DFT results

| Compound | Case | Functional | Remark | Result |
|---|---|---|---|---|
| gaseous [La(SiH3)3]2 | - | PBE0-D3(BJ) | a species has a lower, rearranged form | shortest La-Si distance, centre to ligand 2.897 Å; d_max(La-Si), center to ligand 3.052 Å; IAO net atomic charge on the central lanthanum atom 0.51 e; Bader charge of the central La atom 1.52 e; distance between the two central atoms 3.676 Å |
| gaseous La(SiH3)3⁺ | doublet, rearranged, cation of: tris(silyl)lanthanum | ωB97X-D3(BJ) | - | smallest La–Si separation 2.788 Å |
| gaseous La(SiH3)3 | - | PBE0-D3(BJ) | - | shortest La-Si distance, centre to ligand 2.870 Å; d_max(La-Si), center to ligand 3.023 Å; IAO net atomic charge on the central lanthanum atom 0.99 e; Bader charge of the central La atom 1.73 e |